Rb3SbO3 (space group P213) | at 0 K, r2SCAN+rVV10 | largest linear electro-optic coefficient at constant strain 0.10 pm/V | max. n³r^S 0.50 pm/V | n³r^S/ε in the optimum orientation (ε ∥ applied field) 0.07 pm/V
ZnLi4TeO6 (space group C2) | at 0 K, r2SCAN | largest linear electro-optic coefficient at constant strain 0.47 pm/V | highest ratio of constant-strain n³r to relative permittivity along the field 0.21 pm/V | clamped (n³r)_max 3.0 pm/V
AgNd3SiS7 (space group P63) | at 0 K, r2SCAN | largest linear electro-optic coefficient at constant strain 1.16 pm/V | n³r^S/ε in the optimum orientation (ε ∥ applied field) 1.32 pm/V | max. n³r^S 19.9 pm/V
ordered Cd0.5Zn0.5Te (space group I-42d) | at 0 K, r2SCAN | largest linear electro-optic coefficient at constant strain 5.70 pm/V | n³r^S/ε in the optimum orientation (ε ∥ applied field) 11.38 pm/V | max. n³r^S 122.3 pm/V
irarsite (IrAsS) (space group P213) | at 0 K, r2SCAN+rVV10 | largest linear electro-optic coefficient at constant strain 0.11 pm/V | max. n³r^S 5.6 pm/V | n³r^S/ε in the optimum orientation (ε ∥ applied field) 0.33 pm/V
BeKPO4 (space group Pna21) | at 0 K, r2SCAN | largest linear electro-optic coefficient at constant strain 0.85 pm/V | highest ratio of constant-strain n³r to relative permittivity along the field 0.46 pm/V | clamped (n³r)_max 3.17 pm/V
Cd2MgSe3 (space group Imm2) | at 0 K, r2SCAN | largest linear electro-optic coefficient at constant strain 3.66 pm/V | highest ratio of constant-strain n³r to relative permittivity along the field 5.53 pm/V | clamped (n³r)_max 48.0 pm/V
Al2BeSiN4 (space group Pc) | at 0 K, r2SCAN+rVV10 | largest linear electro-optic coefficient at constant strain 1.77 pm/V | max. n³r^S 16.0 pm/V | n³r^S/ε in the optimum orientation (ε ∥ applied field) 1.73 pm/V